- ordered Ga0.5Al0.5BN2 in #160: DFT (PBEsol) a-axis lattice constant 2.865 Å, c-axis length 28.22 Å
- WGeSi in #107, Ga substitutional on Si, substituted fraction x = 1/9: PET-OMat-S (machine-learned potential) energy of substitution 0.42 eV
- In-Bi compound In7Bi in #187: LAK (remark: doubtful: the k-mesh, or the interpolation on it, may be too coarse) average DOS within approximately ±0.4 eV of the Fermi level 0.479 states/eV per atom
- Ge7Si5 in P3m1, Sb substituting for Si (site 4 of 5), 1 in 15: SCAN (remark: doubtful: it includes the strain energy of another functional's geometry) energy of substitution 1.02 eV